We ran r2SCAN + SOC on p-type transport in monoclinic AgMnO4 (silver permanganate) (space group P21/c, no. 14) (remark: The undoped crystal's own electrons and holes change the coefficient by 10 μV/K or more up to 10¹⁸ per cm³ at 600 K and up to 10²⁰ at 900 K, and the second set's often at heavier doping and lower temperature too. Those values hang on the gap, and on giving electrons and holes the same relaxation time. r2SCAN usually makes a gap too narrow. HSE06 gives these bands a gap of 1.41 eV) and found that its Seebeck coefficient at 900 K and a carrier concentration of 1e+18 cm⁻³ is 135 μV K⁻¹, its Seebeck coefficient at 900 K and a carrier concentration of 1e+19 cm⁻³ is 260 μV K⁻¹, its Seebeck coefficient at 900 K and a carrier concentration of 1e+20 cm⁻³ is 354 μV K⁻¹ and its Seebeck coefficient at 900 K and a carrier concentration of 1e+21 cm⁻³ is 172 μV K⁻¹.